Simulation summary

Calculations on Y2SiGe2 in C2/m, monoclinic with r²SCAN yield a mean distance from Si to its 8 nearest neighbours of 2.878 Å.
Calculations on Sr12Si3GeO4 in Pm, monoclinic with r²SCAN yield a mean distance from Si to its 8 nearest neighbours of 3.378 Å and a mean distance from Ge to its 8 nearest neighbours of 3.381 Å.
Calculations on V4Ga3Si5 in P1, triclinic with r²SCAN yield a mean distance from Si to its 8 nearest neighbours of 2.650 Å.
Calculations on RuCo4Al4Si in Amm2, orthorhombic with GGA-PBEsol yield a mean distance from Si to its 8 nearest neighbours of 2.399 Å.
Calculations on V2GaSi3 in Fdd2 with r²SCAN yield a mean distance from Si to its 8 nearest neighbours of 2.650 Å.